First-principles data

Formula  Space group  Case  Theory  Relative volume change [%]
PbSiSb$_2$  R3m, #160  at a pressure of 2 GPa  rev-vdW-DF2  -16.93
Pd8In3Sn  P-6m2  at 12 GPa  DFT-r2SCAN  -6.510